According to r2SCAN+rVV10, Bi(0001) on ZrO2(101) (tetragonal zirconia structure) (remark: this method failed a lab check: a work of adhesion's change between two substrates) has a work of separation W_sep of 0.330 J m⁻², a work of adhesion W_ad (at most 2γ_metal) of 0.332 J m⁻² and a contact angle of 86.1 deg. At the r2SCAN+rVV10 level, P63/mcm Zr5Si3(0001) on P6/mmm YSi2(11-20) shows a work of separation W_sep of 2.88 J m⁻², a shortest distance across the interface of 2.44 Å and a V_CPD of -0.885 eV. According to r2SCAN+rVV10, a film of P63/mmc Ti2AlN(0001) on I-42d CuGaTe2(103) has a shortest distance across the interface of 2.57 Å and an interface dipole of 0.334 eV. At the r2SCAN+rVV10 level, a film of P6/mmm ZrB2(10-11) on I-42d AgGaTe2(110) (remark: this method failed a lab check: work of separation) shows a work of separation W_sep of 1.45 J m⁻². According to r2SCAN+rVV10, a film of P63/mmc SrCuAs(10-10) on P-4m2 InGaAs2(001) [zincblende (100)] has a work of separation W_sep of 1.12 J m⁻², a shortest distance across the interface of 2.35 Å and an interface dipole of -0.954 eV. According to r2SCAN+rVV10, a film of Pnnm OsSb2(010) on P63/mmc MoTe2(0001), lattice match 2 has a work of separation W_sep of 0.403 J m⁻², a shortest distance across the interface of 3.48 Å and an interface dipole of 0.148 eV. According to r2SCAN+rVV10, a film of P-43m Cu3TaSe4(110) on R-3m RbLaO2(10-14) has a work of separation W_sep of 0.881 J m⁻², a shortest distance across the interface of 1.81 Å and an interface dipole of 1.57 eV. According to r2SCAN+rVV10, a film of F-43m GaP(110) on F-43m ZnSe(110) has a work of separation W_sep of 1.50 J m⁻², a shortest distance across the interface of 2.33 Å and an interface dipole of 0.0635 eV. According to r2SCAN+rVV10 with HSE06 band edges, C2/m Ni3Sn4(100) on Fddd Sc2Se3(001) (remark: this method failed a lab check: a barrier's change between two metals on one substrate) has a Φ_Bn of 0.302 eV and a Φ_Bp of 0.947 eV. According to r2SCAN+rVV10, a film of P63/mcm Mn5Ge3(10-10) on Fm-3m Cu(110) has a work of separation W_sep of 2.48 J m⁻², a shortest distance across the interface of 2.34 Å and a V_CPD of 0.281 eV. According to r2SCAN+rVV10, I4/mmm Na4OI2(001) on P42/mnm SnO2(100), fit 3 has a work of separation W_sep of 0.588 J m⁻², a shortest distance across the interface of 2.31 Å and an interface dipole of -1.53 eV. At the r2SCAN+rVV10 with HSE06 band edges level, F-43m ErAuSn(110) on Pbam PbZrO3(100) (remark: 4f levels left out) shows a valence band lineup (ErAuSn measured from PbZrO3) of 2.09 eV and a conduction band lineup (ErAuSn measured from PbZrO3) of -1.42 eV. At the r2SCAN+rVV10 with HSE06 band edges level, Pnma CaTiO3(001) on Pnma LaGaO3(001) shows a valence band lineup (CaTiO3 measured from LaGaO3) of -0.160 eV and a conduction band lineup (CaTiO3 measured from LaGaO3) of -1.74 eV. According to r2SCAN+rVV10 with HSE06 band edges, Pnnm OsSb2(101) on Pm-3m BaSnO3(100) has a valence band lineup (OsSb2 measured from BaSnO3) of 2.74 eV and a conduction band lineup (OsSb2 measured from BaSnO3) of 1.04 eV. At the r2SCAN+rVV10 level, a film of P4/mmm MnIr(110) on Pm-3m PrHg(110), lattice match 3 shows a work of separation W_sep of 3.25 J m⁻², a shortest distance across the interface of 2.62 Å and a V_CPD of 1.48 eV. According to r2SCAN+rVV10, Fm-3m Ir2P(110) on Fd-3m MgAl2O4(110) has a shortest distance across the interface of 2.03 Å and an interface dipole of 0.214 eV. At the a dielectric-dependent hybrid+SOC level, the β-Al0.25In0.5Ga1.25O3/β-Ga1.75In0.25O3 heterojunction, (−201) orientation, at the in-plane lattice constant of β-Al0.25In0.5Ga1.25O3 shows a conduction band lineup (β-Ga1.75In0.25O3 measured from β-Al0.25In0.5Ga1.25O3) of -0.136 eV, a calculated band gap of β-Al0.25In0.5Ga1.25O3 of 4.55 eV and a calculated band gap of β-Ga1.75In0.25O3 of 4.60 eV. According to r2SCAN+rVV10 with HSE06 band edges, PtSSe on Mo0.25W0.75S2 (remark: this method failed a lab check: barrier for holes) has a valence band lineup (Mo0.25W0.75S2 measured from PtSSe) of 0.0805 eV. According to r2SCAN+rVV10 with HSE06 band edges, Fm-3m Li2S(111) on Fd-3m Si(111) has a valence band lineup (Li2S measured from Si) of -0.929 eV and a conduction band lineup (Li2S measured from Si) of 2.28 eV. According to r2SCAN+rVV10, a film of P4/mbm Nb3B2(100) on Pm-3m LaMg(110), lattice match 4 has a work of separation W_sep of 2.91 J m⁻², a shortest distance across the interface of 2.52 Å and a V_CPD of 0.586 eV. At the r2SCAN+rVV10 level, a film of R-3m Bi(0001) on Fm-3m Co2FeAl(110), lattice match 2 shows a work of separation W_sep of 1.42 J m⁻², a shortest distance across the interface of 2.53 Å and a V_CPD of -0.728 eV. According to r2SCAN+rVV10, a film of R3m MoS2(0001) on P212121 BaSiO3(001) has a work of separation W_sep of 0.339 J m⁻², a shortest distance across the interface of 2.97 Å and an interface dipole of 0.502 eV. According to an estimate of the branch point (r2SCAN), Mg2Ge2AsP3 [C2] has an E_CNL − E_V of 0.52 eV. According to r2SCAN+rVV10, the Ta(110)–single-layer α-In2Se3 (tetrahedral In down) interface (remark: the sheet didn't stay whole) has an unrelaxed work of adhesion of 5.53 J m⁻², an out-of-plane spacing between the 2D layer and the electrode of 1.93 Å, a WF of the contact of 4.97 eV and an E_vac(with sheet) − E_vac(without sheet) of 0.506 eV.